At the r²SCAN+rVV10 level, the band of the symmetric N-H stretch of weakly hydrogen-bonded NH2 bonded to Hf and Si (2 modes per cell) at the reacting site after the step N-H* + N-HfCl3* → (N)2HfCl2* + HCl (earlier: HfCl4 binds at N-H and loses Cl as HCl) on β-Si3N4(0001) with 6.0 NH2 and 6.0 NH per nm² (1.5 nm² cell) (remark: such values missed their lab check in r2SCAN+rVV10; the product may have lower forms; rough for a hydrogen-bonded group) shows a Morse-estimated fundamental ν_01 of 3236 cm⁻¹.

At the HSE06 on r²SCAN geometries level, an In atom (bonded to 6 O; 2.97 Å from the defect) at interstitial H (charge -1; as H on metal; nearest metals In at 1.8 Å, In at 1.9 Å, In at 3.0 Å, In at 3.1 Å and In at 3.1 Å) in a-In-Ga-O (cation ratio In:Ga = 3:1) (remark: such values missed their lab check, which had only other elements; a learned potential made the glass; usually not the lowest form at this charge) shows a C_Q(¹¹⁵In) of 218 MHz.